HISS gives a (010)-oriented surface of CrPt5 (space group No. 65) (5.8 Å film) a computed bandgap energy of 0.00 eV.
HISS predicts that a (100)-oriented surface of KNaMoO2F4 (space group No. 129) (9.0 Å film) has a computed bandgap energy of 4.13 eV.
HISS gives a slab model of the (110) surface of Sr2Au2Bi (about 14 Å thick (on the ordered crystal's own axes), with La for the outermost Sr) a computed bandgap energy of 0.00 eV.
OFR2 gives ZrIrCuGa (space group No. 216) a computed bandgap energy of 0.00 eV.
HSE06 gives a (11-20)-oriented surface of Ba2Pt2Al (space group No. 166) (8.7 Å film) a computed bandgap energy of 0.00 eV.
Measurements on BaCuSeF (P4/nmm) find a band gap of 3.0 eV (298 K, bulk sample, undoped). vdW-DF2 predicts that a (100)-oriented surface of BaCuSeF (space group No. 129) (8.3 Å film) has a computed bandgap energy of 1.21 eV.
HISS predicts that a (110)-oriented surface of Ba3MgAg2 (space group No. 123) (5.7 Å film) has a computed bandgap energy of 0.00 eV.
HSE06 gives a (11-20)-oriented surface of HfCuZn (space group No. 187) (8.6 Å film) a computed bandgap energy of 0.00 eV.